[PBE0-D3(BJ)//ωB97X-D3(BJ)] gas-phase silyl group transfer between PtCl2(CO)2 and Si2H6 producing Pt(SiH3)Cl(CO)2 and SiH3Cl (remark: not checked against measurements): enthalpy change of the reaction at 298 K = -101.5 kJ mol⁻¹
[one-shot HSE06 on r2SCAN+rVV10 orbitals and geometries] freestanding ZrO2 membrane with (101) faces and 5 cation layers, derived from the tetragonal P42/nmc polymorph, clean (1×2) slab, indexed to a 3.6 Å × 3.6 Å × 5.2 Å cell (remark: this method missed its lab check; the k-mesh can miss a band edge): IE from the bulk valence band edge (two-face mean) = 8.26 eV
[GGA-PBEsol] indium phosphide, P-site Te, net charge +1 e: Te self-force constant (same in all directions) = 7.2 eV/Å²
[r²SCAN] interstitial F segregated to the RuAl(110)/TiN(111) interface with Ti termination of the TiN, interfacial solute density of one atom per 1.64 nm², 13:21 surface cells in coincidence at 11.3°, TiN side strained by 1.7% and -1.2% (remark: this method missed its lab check; an idealized interface, with no sites tried inside the TiN; the conductor would break within itself first): Rice-Wang embrittlement energy per solute atom, signed negative for embrittlers and positive for cohesion enhancers, solute ending up on the TiN fracture surface = -3.29 eV, segregation-induced change in W_sep per unit area (solute staying on the TiN fracture surface) = -0.32 J/m²
[r²SCAN] titanium nitride (Fm-3m), Au(i) diffusion: Q_B(Au, TS) from Bader charge analysis = 0.07 e, μ(Au) at the transition state = 0.0 μB, transition-state relaxation volume = 29.6 Å3, shortest Au-N interatomic distance at the saddle point = 1.93 Å, shortest Au-Ti interatomic distance at the saddle point = 2.23 Å
[CCSD(T)//PBE0-D3(BJ)] the gas-phase reaction GaCl(OiPr)2 → Ga(OiPr)2 + Cl (remark: not checked against measurements): BDE_298 = 426.3 kJ mol⁻¹
[LC-ωPBE-D3(BJ)/SMD//B3LYP-D4 with no outer waters] complexation equilibrium [CoCl(H2O)5]²⁺ + Cl⁻ ⇌ [CoCl2(H2O)4]⁺ + H2O in water (remark: the same calculation in ωB97M-V/SMD missed its lab check; the method's mean absolute error on like measurements is 8.8 log units; a closed shell was kept, though an open one is lower): log stability constant (log₁₀ K) at 25 °C = 10.8
[rev-vdW-DF2] NH3 adsorbed on Rh(111) precovered with 6.0 Cl per nm², 1.01 nm² cell: sum of net atomic Bader charges over the adsorbate = 0.22 e, change in work function due to adsorption = -0.45 eV, harmonic ν_max of the adsorbate = 3391 cm^-1
[r2SCAN-D4/SMD//B3LYP-D4 with no outer waters] aqueous conversion of [AlCl2(OH)(H2O)3] (octahedral, singlet) to [AlCl2(OH)(H2O)] (tetrahedral, singlet), liquid water as the balancing species (remark: not checked against measurements): standard Gibbs free energy change at 25 °C = -1.8 kJ mol⁻¹
[CCSD(T)//ωB97X-D3(BJ)] gas-phase electron-impact dissociative ionization e + B(CF3)Cl2 → B(CF3)Cl⁺ + Cl + 2e (remark: not checked against measurements): 0 K thermochemical limit for the reaction = 13.38 eV
[DFT-LDA] tetragonal (P42/nmc) Hf0.5Zr0.5O2 with Si on 6.25% of the cation sites, clamped to the polar phase's (111) plane at -1% biaxial strain, in its own lowest orientation, one quasi-random Hf15Zr15Si2O64 cell (remark: not checked against measurements; the tetragonal cell is distorted, and is tetragonal only on average): shortest lattice parameter of the pseudocubic cell = 5.013 Å, middle pseudocubic lattice parameter = 5.031 Å, pseudocubic long-axis length = 5.144 Å
[r²SCAN] β-gallium oxide (C2/m), O-site F adjacent to an interstitial H atom, charge 0, at a 3-fold site of O, C1 symmetry, atom: the defect's H, with 2 Ga as neighbours: Ga–H–Ga valence angle = 105 degrees